Relaxed structures from a DFT study of Mo on Si's site at the C core of the basal 90° Shockley partial in SiC (P63mc)

They can include metastable forms and reference structures, such as a clean host or a free molecule. Learned potentials proposed many of the starting structures, and made any amorphous part.

The defect in the dipole's cell (C448MoSi447, net moment 2 μB), relaxed in r2SCAN:
896
Lattice="19.5304 -20.1947 -1.4829 17.7455 20.1947 1.5496 0 0 12.3107" pbc="T T T"
C 6.998 -2.975 -0.085
Si 5.322 -2.251 -0.104
C 19.102 -17.97 -0.036
Si 20.9 -17.345 -0.036
C 20.983 -15.451 -0.011
C 15.689 -15.426 -0.016
Si 17.463 -14.803 -0.01
Si 22.776 -14.826 -0.003
C 17.5 -12.909 0.012
C 22.815 -12.92 0.024
Si 15.738 -12.279 0.013
Si 21.042 -12.286 0.021
Si 26.388 -12.311 0.049
C 10.429 -10.417 0.02
C 15.738 -10.4 0.032
C 21.053 -10.391 0.04
Si 13.965 -9.784 0.033
Si 19.274 -9.761 0.041
C 8.65 -7.951 0.001
Si 10.423 -7.358 0.034
C 31.812 -5.316 0.026
Si 6.934 -4.848 -0.039
Si 28.179 -4.575 0.036
C 33.734 -2.811 -0.01
C 28.169 -2.601 0.001
Si 31.966 -2.15 -0.025
C 26.399 -10.394 0.054
Si 24.62 -9.746 0.051
C 13.946 -7.908 0.053
C 19.252 -7.865 0.061
C 24.616 -7.83 0.066
C 29.973 -7.823 0.052
Si 15.7 -7.262 0.061
Si 21.024 -7.231 0.067
Si 26.4 -7.176 0.067
C 10.418 -5.51 0.059
C 15.651 -5.379 0.088
C 20.971 -5.339 0.089
C 26.384 -5.255 0.081
Si 12.143 -4.821 0.086
Si 17.398 -4.729 0.093
Si 22.739 -4.693 0.096
C 12.091 -2.934 0.142
C 17.289 -2.836 0.121
C 22.623 -2.799 0.127
Si 15.496 -2.219 0.134
Si 20.796 -2.187 0.121
Si 26.226 -2.075 0.133
C 20.577 -0.304 0.141
Si 18.77 0.322 0.132
Si 10.33 -2.386 0.181
C 15.257 -0.334 0.157
Si 13.428 0.28 0.204
Si 24.047 0.369 0.197
C 25.841 -0.22 0.301
C 9.89 -0.556 0.476
C 8.302 -0.55 1.107
C 29.62 -0.195 1.302
C 4.427 -2.875 1.444
Si 7.887 -2.388 1.436
Si 2.706 -2.213 1.448
C 2.923 -0.317 1.413
Si 4.749 0.296 1.369
Si 31.41 0.386 1.423
C 4.935 2.187 1.433
Si 6.775 2.774 1.445
Si 18.244 -17.333 1.505
C 23.656 -15.469 1.533
C 18.328 -15.442 1.526
Si 14.833 -14.779 1.526
Si 20.11 -14.812 1.532
C 14.858 -12.896 1.548
Si 13.092 -12.275 1.55
Si 7.768 -7.349 1.533
C 7.781 -5.492 1.514
C 30.998 -2.758 1.528
Si 34.667 -2.185 1.522
Si 29.208 -2.051 1.499
C 34.878 -0.291 1.486
Si 36.681 0.333 1.498
C 31.586 2.274 1.496
Si 33.36 2.881 1.51
Si 28.166 3.019 1.524
C 6.818 4.682 1.499
C 28.179 4.867 1.539
Si 29.948 5.449 1.537
Si 10.43 10.441 1.545
C 15.799 12.31 1.53
C 21.1 12.284 1.532
Si 17.584 12.932 1.526
Si 22.872 12.888 1.532
Si 12.242 12.976 1.528
C 17.643 14.825 1.503
C 22.908 14.765 1.507
Si 14.098 15.486 1.501
Si 19.433 15.452 1.497
C 19.551 17.349 1.465
Si 17.808 17.996 1.467
C 20.152 -12.913 1.555
C 25.488 -12.942 1.58
Si 18.384 -12.284 1.555
Si 23.712 -12.293 1.569
C 13.089 -10.41 1.567
C 18.39 -10.396 1.575
C 23.726 -10.388 1.585
Si 11.315 -9.81 1.562
Si 16.616 -9.767 1.576
Si 21.943 -9.754 1.584
Si 27.292 -9.745 1.596
C 11.306 -7.949 1.571
C 16.592 -7.878 1.596
C 21.93 -7.851 1.603
C 27.296 -7.817 1.602
Si 13.058 -7.302 1.591
Si 18.355 -7.244 1.603
Si 23.708 -7.209 1.608
Si 29.08 -7.169 1.59
C 13.024 -5.427 1.619
C 18.3 -5.357 1.627
C 23.667 -5.31 1.628
C 29.092 -5.235 1.577
Si 9.545 -4.913 1.596
Si 14.758 -4.755 1.63
Si 20.058 -4.714 1.633
Si 30.924 -4.659 1.562
Si 25.446 -4.645 1.632
C 21.249 2.229 1.648
C 26.43 2.389 1.638
Si 17.702 2.838 1.643
Si 22.987 2.876 1.646
C 12.238 4.676 1.608
C 17.615 4.726 1.613
C 22.921 4.76 1.611
Si 8.624 5.295 1.568
Si 14.022 5.334 1.606
Si 19.38 5.365 1.608
Si 24.663 5.43 1.595
C 8.636 7.225 1.559
C 13.992 7.242 1.58
C 19.339 7.258 1.583
C 24.643 7.3 1.576
C 29.954 7.318 1.557
Si 12.205 7.867 1.572
Si 17.559 7.88 1.579
Si 22.869 7.894 1.578
Si 28.18 7.92 1.56
C 12.207 9.78 1.552
C 17.55 9.771 1.557
C 22.857 9.766 1.56
Si 15.776 10.408 1.551
Si 21.089 10.397 1.555
Si 26.398 10.38 1.563
C 9.556 -3.082 1.671
C 14.66 -2.861 1.666
C 19.94 -2.821 1.658
C 25.352 -2.746 1.669
Si 12.877 -2.26 1.688
Si 18.133 -2.202 1.659
Si 23.489 -2.157 1.67
C 17.922 -0.316 1.673
C 23.219 -0.279 1.722
Si 16.108 0.31 1.686
Si 21.419 0.338 1.684
C 10.512 2.095 1.662
C 15.94 2.203 1.655
Si 12.306 2.774 1.655
C 12.579 -0.375 1.77
Si 10.706 0.198 1.91
Si 26.623 0.544 1.883
Si 7.488 0.209 2.752
Si 28.832 0.547 2.805
C 5.614 -0.358 2.877
C 19.102 -17.97 3.042
Si 20.9 -17.345 3.042
Si 6.932 -4.852 3.037
C 7.002 -2.979 2.982
Si 5.325 -2.253 2.968
C 32.236 -0.263 2.976
Si 2.067 0.322 2.958
Si 34.034 0.349 3.02
C 7.683 2.108 2.974
C 2.239 2.214 2.982
C 34.205 2.239 3.046
C 29.008 2.394 3.041
Si 4.053 2.829 2.978
Si 30.767 2.942 3.043
Si 5.929 5.336 3.038
C 14.974 14.841 3.044
C 20.287 14.807 3.041
Si 22.067 15.423 3.036
Si 16.776 15.465 3.038
C 16.891 17.363 3.011
C 20.983 -15.451 3.067
C 15.689 -15.426 3.062
Si 17.463 -14.803 3.068
Si 22.775 -14.826 3.075
C 17.5 -12.909 3.09
C 22.815 -12.92 3.102
Si 15.737 -12.279 3.091
Si 21.042 -12.286 3.099
Si 26.389 -12.311 3.126
C 10.429 -10.42 3.097
C 15.738 -10.4 3.11
C 21.053 -10.391 3.118
C 26.4 -10.394 3.131
Si 13.965 -9.783 3.109
Si 19.274 -9.761 3.118
Si 24.62 -9.746 3.128
C 8.649 -7.954 3.078
C 13.945 -7.905 3.126
C 19.253 -7.865 3.138
C 24.616 -7.83 3.144
C 29.973 -7.823 3.13
Si 10.423 -7.362 3.108
Si 15.7 -7.262 3.137
Si 21.025 -7.231 3.145
Si 26.4 -7.176 3.145
C 10.416 -5.513 3.129
C 31.812 -5.316 3.104
Si 28.18 -4.574 3.114
C 33.734 -2.811 3.068
C 28.169 -2.601 3.079
Si 31.966 -2.15 3.053
Si 9.543 2.698 3.149
C 9.527 4.631 3.125
C 25.545 4.831 3.135
C 30.812 4.815 3.07
Si 11.32 5.3 3.137
Si 16.71 5.354 3.147
Si 22.031 5.381 3.145
Si 27.3 5.464 3.089
C 11.31 7.223 3.113
C 16.671 7.252 3.121
C 21.996 7.267 3.121
C 27.295 7.325 3.097
Si 9.531 7.869 3.098
Si 14.885 7.874 3.116
Si 20.22 7.883 3.118
Si 25.52 7.911 3.11
C 9.537 9.792 3.085
C 14.882 9.773 3.094
C 20.207 9.767 3.097
C 25.511 9.772 3.103
Si 13.105 10.418 3.088
Si 18.438 10.404 3.092
Si 23.738 10.386 3.096
C 13.126 12.33 3.07
C 18.457 12.299 3.068
C 23.74 12.26 3.076
Si 14.919 12.945 3.065
Si 20.233 12.918 3.066
C 15.65 -5.378 3.163
C 20.972 -5.34 3.167
C 26.384 -5.255 3.159
Si 12.142 -4.822 3.16
Si 17.397 -4.729 3.169
Si 22.74 -4.693 3.174
C 12.087 -2.935 3.211
C 17.283 -2.836 3.195
C 22.624 -2.799 3.204
Si 10.323 -2.403 3.221
Si 15.488 -2.219 3.205
Si 20.798 -2.187 3.199
Si 26.226 -2.075 3.21
C 15.257 -0.334 3.234
C 20.578 -0.304 3.218
Si 18.771 0.323 3.209
C 13.246 2.172 3.206
C 18.606 2.215 3.186
C 23.867 2.259 3.191
Si 15.021 2.819 3.188
Si 20.357 2.851 3.182
Si 25.57 2.969 3.175
C 14.936 4.711 3.152
C 20.276 4.737 3.152
Si 13.43 0.28 3.282
Si 24.047 0.369 3.274
C 25.841 -0.22 3.379
C 9.896 -0.57 3.541
C 8.307 -0.558 4.182
C 29.62 -0.195 4.379
Si 4.754 0.295 4.442
C 4.421 -2.876 4.514
Si 7.882 -2.394 4.503
Si 2.702 -2.213 4.522
C 2.925 -0.317 4.487
Si 31.41 0.385 4.501
C 4.936 2.186 4.508
Si 6.776 2.77 4.52
C 19.545 17.349 4.542
Si 17.805 17.996 4.544
C 18.002 19.892 4.519
Si 18.244 -17.333 4.583
C 23.656 -15.47 4.61
C 18.328 -15.442 4.604
Si 14.833 -14.779 4.604
Si 20.11 -14.812 4.61
C 14.858 -12.897 4.626
C 20.152 -12.913 4.633
Si 13.093 -12.276 4.627
Si 18.384 -12.284 4.633
Si 23.713 -12.294 4.646
C 13.09 -10.412 4.643
Si 11.316 -9.815 4.638
C 11.307 -7.956 4.644
Si 7.766 -7.355 4.61
C 7.778 -5.498 4.59
Si 30.924 -4.659 4.64
C 30.998 -2.758 4.606
Si 34.667 -2.185 4.601
Si 29.208 -2.051 4.577
C 34.877 -0.292 4.564
Si 36.68 0.333 4.576
C 31.586 2.274 4.574
Si 33.36 2.881 4.587
Si 28.166 3.019 4.602
C 6.819 4.679 4.575
C 28.179 4.867 4.617
Si 8.626 5.292 4.644
Si 29.948 5.448 4.615
C 8.636 7.223 4.636
C 29.954 7.317 4.635
Si 12.204 7.866 4.65
Si 28.18 7.918 4.638
C 12.207 9.78 4.63
C 17.55 9.771 4.634
C 22.856 9.765 4.638
Si 10.43 10.441 4.623
Si 15.776 10.408 4.629
Si 21.088 10.396 4.632
Si 26.398 10.377 4.64
C 15.799 12.31 4.607
C 21.099 12.283 4.609
Si 17.583 12.931 4.603
Si 22.871 12.886 4.609
Si 12.242 12.976 4.606
C 17.641 14.824 4.58
C 22.906 14.763 4.584
Si 14.098 15.486 4.579
Si 19.431 15.452 4.574
C 25.488 -12.943 4.657
C 18.39 -10.396 4.653
C 23.726 -10.388 4.662
Si 16.616 -9.767 4.653
Si 21.943 -9.755 4.662
Si 27.292 -9.745 4.674
C 16.592 -7.878 4.673
C 21.93 -7.851 4.68
C 27.296 -7.817 4.68
Si 13.057 -7.304 4.666
Si 18.355 -7.244 4.68
Si 23.708 -7.209 4.686
Si 29.08 -7.169 4.668
C 13.024 -5.429 4.693
C 18.3 -5.357 4.703
C 23.667 -5.31 4.706
C 29.093 -5.235 4.655
Si 9.542 -4.925 4.664
Si 14.757 -4.756 4.705
Si 20.058 -4.714 4.71
Si 25.446 -4.645 4.709
C 9.551 -3.094 4.703
C 14.658 -2.862 4.739
C 19.94 -2.821 4.734
C 25.352 -2.746 4.747
Si 18.134 -2.202 4.733
Si 23.489 -2.157 4.748
C 17.922 -0.316 4.75
C 10.51 2.088 4.735
C 15.939 2.203 4.731
C 21.249 2.229 4.726
C 26.43 2.389 4.716
Si 12.305 2.771 4.731
Si 17.702 2.837 4.721
Si 22.987 2.876 4.724
C 12.237 4.674 4.686
C 17.615 4.726 4.691
C 22.921 4.76 4.688
Si 14.021 5.333 4.684
Si 19.379 5.365 4.686
Si 24.663 5.43 4.673
C 13.992 7.241 4.658
C 19.339 7.257 4.661
C 24.643 7.299 4.653
Si 17.559 7.88 4.657
Si 22.869 7.893 4.655
Si 12.874 -2.263 4.758
C 12.579 -0.379 4.847
C 23.219 -0.279 4.8
Si 16.108 0.31 4.763
Si 21.419 0.338 4.762
Si 10.708 0.189 4.98
Si 26.623 0.544 4.961
Si 7.488 0.207 5.828
Si 28.832 0.547 5.883
C 6.978 -2.984 6.038
Si 5.312 -2.252 6.037
C 5.612 -0.359 5.952
Si 2.068 0.322 6.035
C 19.102 -17.97 6.119
Si 20.9 -17.345 6.12
C 20.984 -15.451 6.145
C 15.689 -15.426 6.14
Si 17.463 -14.803 6.146
Si 6.926 -4.859 6.111
C 33.734 -2.811 6.146
Si 31.966 -2.15 6.131
C 32.236 -0.263 6.053
Si 34.034 0.349 6.098
C 7.684 2.106 6.05
C 2.239 2.214 6.059
C 34.205 2.239 6.124
C 29.008 2.394 6.119
Si 4.054 2.828 6.055
Si 30.767 2.942 6.121
C 30.812 4.815 6.148
Si 5.93 5.335 6.115
C 13.126 12.33 6.148
C 18.456 12.299 6.146
Si 14.919 12.945 6.143
Si 20.232 12.917 6.143
C 14.974 14.841 6.121
C 20.285 14.806 6.118
Si 22.064 15.421 6.112
Si 16.776 15.465 6.116
C 16.892 17.363 6.09
Si 22.776 -14.826 6.153
C 17.5 -12.909 6.168
C 22.815 -12.921 6.179
Si 15.738 -12.279 6.168
Si 21.042 -12.286 6.177
Si 26.389 -12.312 6.203
C 10.43 -10.419 6.176
C 15.738 -10.4 6.187
C 21.053 -10.391 6.196
C 26.4 -10.394 6.209
Si 13.965 -9.785 6.185
Si 19.274 -9.761 6.196
Si 24.62 -9.747 6.206
C 8.647 -7.959 6.154
C 13.946 -7.908 6.201
C 19.252 -7.865 6.216
C 24.617 -7.83 6.221
C 29.973 -7.823 6.208
Si 10.424 -7.375 6.179
Si 15.7 -7.263 6.213
Si 21.024 -7.231 6.222
Si 26.4 -7.176 6.223
C 10.419 -5.534 6.193
C 15.651 -5.379 6.237
C 20.971 -5.339 6.244
C 26.384 -5.255 6.237
C 31.812 -5.316 6.182
Si 12.14 -4.83 6.235
Si 17.398 -4.729 6.245
Si 28.18 -4.574 6.192
C 28.169 -2.601 6.156
Si 9.544 2.697 6.224
C 9.527 4.631 6.2
C 14.936 4.71 6.229
C 20.276 4.737 6.23
C 25.545 4.831 6.213
Si 11.32 5.299 6.215
Si 16.71 5.353 6.224
Si 22.03 5.381 6.223
Si 27.3 5.464 6.167
C 11.311 7.223 6.191
C 16.671 7.252 6.199
C 21.995 7.266 6.198
C 27.295 7.324 6.176
Si 9.531 7.868 6.175
Si 14.885 7.874 6.194
Si 20.219 7.883 6.196
Si 25.519 7.91 6.188
C 9.537 9.791 6.163
C 14.882 9.773 6.171
C 20.207 9.766 6.174
C 25.511 9.77 6.18
Si 13.105 10.418 6.165
Si 18.438 10.403 6.169
Si 23.737 10.383 6.174
C 23.738 12.257 6.153
Si 22.739 -4.693 6.252
C 12.084 -2.941 6.284
C 17.289 -2.836 6.268
C 22.623 -2.799 6.282
Si 10.313 -2.415 6.251
Si 15.497 -2.219 6.273
Si 20.796 -2.187 6.276
Si 26.226 -2.075 6.288
C 15.256 -0.334 6.31
C 20.577 -0.304 6.296
Si 18.77 0.322 6.287
C 13.246 2.17 6.283
C 18.605 2.215 6.264
C 23.867 2.259 6.269
Si 15.02 2.818 6.266
Si 20.357 2.851 6.259
Si 25.57 2.969 6.253
Si 13.425 0.278 6.36
Si 24.047 0.369 6.352
C 25.841 -0.22 6.457
C 9.89 -0.585 6.626
C 8.296 -0.566 7.261
C 29.62 -0.195 7.457
Si 4.751 0.294 7.519
C 9.471 -3.173 7.642
C 4.433 -2.876 7.597
Si 7.853 -2.398 7.553
Si 2.709 -2.214 7.603
C 2.925 -0.318 7.564
C 34.878 -0.292 7.642
Si 31.41 0.385 7.579
C 4.937 2.185 7.586
Si 6.777 2.771 7.597
C 19.55 17.349 7.621
Si 17.807 17.995 7.623
C 18.003 19.891 7.596
Si 18.244 -17.333 7.66
C 23.657 -15.47 7.688
C 18.328 -15.442 7.681
Si 14.833 -14.778 7.682
Si 20.11 -14.812 7.687
C 14.858 -12.896 7.704
C 20.152 -12.913 7.711
C 25.488 -12.943 7.735
Si 13.092 -12.274 7.705
Si 18.384 -12.284 7.711
Si 23.713 -12.294 7.724
C 13.089 -10.408 7.721
C 18.39 -10.395 7.73
C 23.726 -10.388 7.74
Si 11.314 -9.809 7.719
Si 16.615 -9.767 7.731
Si 21.943 -9.754 7.739
C 11.303 -7.947 7.728
Si 7.758 -7.366 7.687
Si 13.06 -7.309 7.741
Si 29.08 -7.169 7.746
C 7.761 -5.519 7.666
C 29.093 -5.235 7.732
Si 9.524 -4.965 7.714
Si 30.924 -4.659 7.718
C 30.998 -2.758 7.684
Si 34.668 -2.185 7.678
Si 29.208 -2.051 7.655
Si 36.681 0.333 7.653
C 31.586 2.274 7.652
Si 33.36 2.881 7.665
Si 28.166 3.019 7.68
C 6.82 4.68 7.652
C 28.179 4.867 7.695
Si 8.627 5.291 7.721
Si 29.948 5.449 7.693
C 8.636 7.223 7.713
C 13.992 7.241 7.736
C 19.339 7.257 7.738
C 24.643 7.299 7.731
C 29.955 7.317 7.713
Si 12.205 7.867 7.727
Si 17.559 7.88 7.734
Si 22.868 7.892 7.733
Si 28.18 7.918 7.716
C 12.207 9.78 7.707
C 17.55 9.771 7.712
C 22.855 9.763 7.715
Si 10.43 10.441 7.7
Si 15.776 10.408 7.706
Si 21.087 10.395 7.71
Si 26.397 10.374 7.717
C 15.799 12.31 7.685
C 21.097 12.281 7.686
Si 17.583 12.931 7.681
Si 22.868 12.883 7.686
Si 12.242 12.976 7.684
C 17.642 14.824 7.659
C 22.901 14.76 7.659
Si 14.098 15.486 7.657
Si 19.433 15.451 7.653
Si 27.292 -9.745 7.751
C 16.59 -7.877 7.751
C 21.929 -7.851 7.758
C 27.296 -7.817 7.758
Si 18.354 -7.244 7.758
Si 23.708 -7.209 7.763
C 13.03 -5.44 7.764
C 18.298 -5.356 7.781
C 23.667 -5.31 7.784
Si 14.761 -4.757 7.779
Si 20.056 -4.714 7.788
Si 25.446 -4.645 7.787
C 14.68 -2.863 7.804
C 19.938 -2.821 7.812
C 25.352 -2.746 7.824
Si 12.9 -2.266 7.824
Si 18.13 -2.203 7.812
Si 23.488 -2.157 7.825
C 17.921 -0.317 7.827
Si 16.106 0.308 7.841
Si 21.419 0.338 7.839
C 10.511 2.096 7.807
C 15.938 2.201 7.81
C 21.249 2.229 7.803
C 26.43 2.389 7.794
Si 12.304 2.772 7.808
Si 17.701 2.837 7.798
Si 22.987 2.876 7.802
C 12.238 4.675 7.764
C 17.615 4.726 7.768
C 22.921 4.76 7.766
Si 14.021 5.333 7.762
Si 19.379 5.364 7.763
Si 24.663 5.43 7.751
C 12.57 -0.382 7.929
C 23.219 -0.279 7.877
Si 26.623 0.544 8.038
Si 10.681 0.195 8.074
Si 7.471 0.214 8.911
C 5.605 -0.359 9.029
Si 28.832 0.547 8.961
C 7.018 -2.976 9.138
Si 5.331 -2.253 9.125
C 32.236 -0.263 9.131
Si 2.069 0.321 9.113
C 7.684 2.111 9.127
C 2.24 2.213 9.137
Si 4.055 2.827 9.133
C 19.103 -17.97 9.197
Si 20.9 -17.345 9.197
C 20.984 -15.451 9.222
C 15.689 -15.426 9.217
Si 17.463 -14.803 9.223
Si 22.776 -14.826 9.23
C 17.5 -12.909 9.245
Si 15.737 -12.278 9.246
C 8.649 -7.95 9.234
Si 6.938 -4.853 9.192
C 33.734 -2.811 9.223
C 28.169 -2.601 9.234
Si 31.967 -2.15 9.209
Si 34.035 0.349 9.175
C 34.205 2.239 9.202
C 29.008 2.394 9.197
Si 30.767 2.942 9.198
C 30.812 4.815 9.226
Si 5.93 5.335 9.192
Si 27.3 5.465 9.245
C 9.537 9.791 9.24
C 14.882 9.774 9.249
Si 13.105 10.418 9.243
Si 18.438 10.403 9.247
C 23.732 12.25 9.231
C 13.126 12.33 9.225
C 18.457 12.299 9.224
Si 14.92 12.945 9.22
Si 20.233 12.918 9.221
C 14.975 14.841 9.199
C 20.287 14.807 9.197
Si 22.068 15.421 9.191
Si 16.777 15.465 9.194
C 16.893 17.363 9.167
C 22.815 -12.92 9.257
Si 21.042 -12.286 9.254
Si 26.389 -12.312 9.281
C 10.429 -10.418 9.254
C 15.738 -10.399 9.265
C 21.053 -10.391 9.274
C 26.399 -10.394 9.286
Si 13.965 -9.783 9.264
Si 19.274 -9.761 9.274
Si 24.62 -9.746 9.284
C 13.944 -7.905 9.283
C 19.252 -7.864 9.294
C 24.616 -7.83 9.299
C 29.973 -7.823 9.285
Si 10.421 -7.351 9.266
Si 15.699 -7.261 9.293
Si 21.024 -7.231 9.3
Si 26.4 -7.176 9.3
C 10.414 -5.484 9.283
C 15.648 -5.377 9.318
C 20.97 -5.339 9.322
C 26.384 -5.255 9.314
C 31.812 -5.316 9.26
Si 12.172 -4.847 9.317
Si 17.396 -4.729 9.325
Si 22.739 -4.693 9.329
Si 28.179 -4.575 9.269
C 17.283 -2.836 9.35
Mo 10.327 -2.361 9.268
C 18.605 2.214 9.341
C 23.867 2.259 9.347
Si 9.547 2.695 9.305
Si 15.019 2.818 9.343
Si 20.357 2.851 9.337
Si 25.57 2.969 9.331
C 9.528 4.631 9.279
C 14.936 4.711 9.307
C 20.275 4.737 9.307
C 25.545 4.831 9.291
Si 11.321 5.301 9.293
Si 16.71 5.353 9.302
Si 22.03 5.381 9.301
C 11.311 7.224 9.268
C 16.672 7.252 9.277
C 21.996 7.266 9.276
C 27.295 7.325 9.253
Si 9.531 7.869 9.253
Si 14.886 7.875 9.271
Si 20.22 7.883 9.274
Si 25.52 7.911 9.267
C 20.207 9.767 9.253
C 25.51 9.771 9.259
Si 23.734 10.38 9.252
C 12.228 -2.993 9.371
C 22.622 -2.799 9.36
Si 15.488 -2.222 9.36
Si 20.795 -2.187 9.354
Si 26.226 -2.075 9.366
C 15.254 -0.336 9.389
C 20.577 -0.304 9.374
Si 13.424 0.278 9.437
Si 18.77 0.322 9.365
Si 24.047 0.369 9.43
C 13.243 2.172 9.361
C 25.841 -0.22 9.535
C 9.812 -0.434 9.752
C 8.259 -0.523 10.366
C 29.621 -0.195 10.535
C 2.925 -0.317 10.644
Si 4.751 0.294 10.6
Si 18.244 -17.333 10.738
C 7.784 -5.489 10.748
C 4.435 -2.875 10.676
Si 7.88 -2.37 10.68
Si 2.71 -2.213 10.68
Si 29.208 -2.051 10.732
C 34.878 -0.292 10.719
Si 36.681 0.333 10.731
Si 31.411 0.386 10.656
C 4.937 2.185 10.664
C 31.586 2.274 10.729
Si 6.777 2.772 10.676
Si 33.36 2.881 10.743
C 6.819 4.681 10.73
C 17.643 14.824 10.736
C 22.909 14.765 10.74
Si 14.098 15.486 10.734
Si 19.433 15.452 10.731
C 19.551 17.349 10.699
Si 17.808 17.995 10.7
C 18.004 19.891 10.674
C 23.657 -15.469 10.766
C 18.328 -15.442 10.759
Si 14.833 -14.778 10.76
Si 20.11 -14.812 10.764
C 14.857 -12.896 10.781
C 20.152 -12.913 10.788
C 25.488 -12.942 10.812
Si 13.092 -12.274 10.783
Si 18.384 -12.284 10.788
Si 23.713 -12.294 10.802
C 13.088 -10.407 10.799
C 18.39 -10.395 10.808
C 23.726 -10.388 10.818
Si 11.313 -9.807 10.795
Si 16.615 -9.767 10.809
Si 21.943 -9.754 10.817
Si 27.292 -9.745 10.829
C 11.303 -7.944 10.804
C 16.591 -7.877 10.829
C 21.929 -7.851 10.836
C 27.296 -7.817 10.835
Si 7.769 -7.347 10.767
Si 13.06 -7.308 10.828
Si 18.354 -7.244 10.836
Si 23.708 -7.209 10.841
Si 29.08 -7.169 10.823
C 29.092 -5.235 10.81
Si 9.547 -4.905 10.84
Si 30.924 -4.659 10.795
C 30.998 -2.758 10.761
Si 34.668 -2.185 10.756
Si 28.166 3.019 10.757
C 12.241 4.683 10.842
C 17.615 4.726 10.846
C 22.921 4.76 10.844
C 28.179 4.867 10.773
Si 8.626 5.293 10.799
Si 14.023 5.337 10.839
Si 19.379 5.365 10.841
Si 24.663 5.43 10.829
Si 29.948 5.449 10.77
C 8.636 7.224 10.791
C 13.994 7.243 10.814
C 19.339 7.257 10.816
C 24.643 7.3 10.809
C 29.954 7.318 10.79
Si 12.205 7.867 10.805
Si 17.559 7.88 10.812
Si 22.868 7.893 10.812
Si 28.18 7.919 10.794
C 12.207 9.781 10.785
C 17.55 9.771 10.79
C 22.855 9.764 10.795
Si 10.43 10.441 10.778
Si 15.776 10.408 10.784
Si 21.088 10.396 10.788
Si 26.398 10.379 10.796
C 15.799 12.31 10.763
C 21.099 12.283 10.765
Si 17.584 12.932 10.759
Si 22.871 12.887 10.765
Si 12.242 12.976 10.761
C 13.03 -5.441 10.861
C 18.298 -5.356 10.859
C 23.667 -5.31 10.861
Si 14.76 -4.756 10.866
Si 20.056 -4.714 10.865
Si 25.446 -4.645 10.865
C 14.676 -2.861 10.909
C 19.938 -2.821 10.89
C 25.352 -2.746 10.902
Si 12.893 -2.264 10.933
Si 18.13 -2.202 10.891
Si 23.488 -2.157 10.903
C 17.921 -0.317 10.905
Si 16.107 0.308 10.918
Si 21.419 0.338 10.917
C 10.521 2.122 10.907
C 15.938 2.201 10.887
C 21.249 2.229 10.881
C 26.43 2.389 10.871
Si 12.31 2.783 10.89
Si 17.701 2.837 10.876
Si 22.987 2.876 10.879
C 9.535 -3.076 10.978
C 12.57 -0.379 11.002
C 23.219 -0.279 10.955
Si 26.623 0.544 11.116
Si 10.703 0.226 11.169
Si 7.465 0.22 11.996
Si 28.832 0.547 12.038
C 5.604 -0.356 12.116
C 32.236 -0.263 12.209
Si 2.069 0.322 12.191
C 7.681 2.116 12.21
C 2.24 2.213 12.215
Si 4.054 2.828 12.211
C 16.893 17.363 12.245
Si 34.034 0.349 12.253
C 34.205 2.239 12.279
C 29.008 2.394 12.274
Si 30.767 2.942 12.276
C 30.812 4.815 12.304
Si 5.93 5.336 12.271
Si 27.3 5.465 12.323
C 11.311 7.225 12.346
C 27.295 7.325 12.331
Si 9.531 7.869 12.331
Si 14.886 7.875 12.349
Si 25.52 7.912 12.344
C 9.537 9.792 12.318
C 14.882 9.774 12.327
C 20.207 9.767 12.33
C 25.512 9.773 12.336
Si 13.105 10.418 12.321
Si 18.438 10.404 12.325
Si 23.738 10.386 12.329
C 13.126 12.33 12.303
C 18.457 12.3 12.302
C 23.741 12.261 12.309
Si 14.92 12.945 12.298
Si 20.234 12.919 12.299
C 14.975 14.841 12.277
C 20.288 14.808 12.274
Si 22.07 15.423 12.27
Si 16.777 15.465 12.271
C 13.248 2.173 12.439
C 18.605 2.215 12.419
C 23.867 2.259 12.424
Si 9.543 2.71 12.387
Si 15.021 2.819 12.421
Si 20.357 2.851 12.415
Si 25.57 2.969 12.408
C 9.526 4.639 12.36
C 14.937 4.712 12.385
C 20.276 4.737 12.385
C 25.545 4.831 12.368
Si 11.321 5.303 12.371
Si 16.71 5.354 12.38
Si 22.03 5.381 12.379
C 16.672 7.253 12.355
C 21.995 7.266 12.354
Si 20.22 7.883 12.352
C 18.003 19.892 13.752
